Simulation summary

Task: estimate the PBEsol result for GaRh₂V(100) [I4/mmm] (3.9 Å film).
Answer: magnetic moment 0.20 μB/atom

Q: What does r2SCAN give for a thin film exposing the (110) face of CrRh₄ (about 13 Å thick ({210} on the underlying cubic axes), with Co for the outermost Rh)?
A: The magnetic moment is 0.77 μB/atom.

Q: What does rev-vdW-DF2 give for a two-dimensional (2D) nanosheet of 2H-S₂V [P6₃/mmc] (2 layers)?
A: The magnetic moment is 0.28 μB/atom.

Q: What does PBEsol give for IrNiO₄(001) [P2/c] (10.0 Å film)?
A: The magnetic moment is 0.04 μB/atom.

Task: estimate the HSE06 result for CoFeSn₄ [I422].
Answer: magnetic moment 0.61 μB/atom

Q: What does mBEEF give for CuGaMn(101̄0) [P6̄2m] (20.1 Å film)?
A: The magnetic moment is 1.30 μB/atom.

Q: What does r2SCAN give for Co₁₂NiPd₃ [P6̄m2]?
A: The magnetic moment is 1.45 μB/atom.

Task: estimate the HSE12s result for TiCl3 [C2/c].
Answer: magnetic moment 0.25 μB/atom